{"compound": "Ce4Ni3Pt", "space_group": "Pmm2", "method": "PBEsol", "log10 of the Kondo temperature in K": 3.1, "share of the time for which Ce's 4f shell is empty, in the Kondo model [%]": 28, "mean strength of the 4f shell's mixing over the 3 eV below the Fermi level [meV]": 136}
{"compound": "CeNi2Sb2", "space_group": "I4/mmm", "method": "PBEsol", "log10 of the Kondo temperature in K": -0.4, "share of the time for which Ce's 4f shell is empty, in the Kondo model [%]": 1, "mean strength of the 4f shell's mixing over the 3 eV below the Fermi level [meV]": 71}
{"compound": "CeNi4In", "space_group": "F-43m", "method": "PBEsol", "log10 of the Kondo temperature in K": 3.9, "share of the time for which Ce's 4f shell is empty, in the Kondo model [%]": 44, "mean strength of the 4f shell's mixing over the 3 eV below the Fermi level [meV]": 275}
{"compound": "CeFeSi", "space_group": "P4/nmm", "method": "PBEsol", "log10 of the Kondo temperature in K": 3.5, "share of the time for which Ce's 4f shell is empty, in the Kondo model [%]": 35, "mean strength of the 4f shell's mixing over the 3 eV below the Fermi level [meV]": 137}